{"formula": "HfV on top of Al2O3", "xc": "r²SCAN with HSE06 band edges", "remark": "a learned potential made the glass; doubtful", "p-SBH [eV]": 4.75}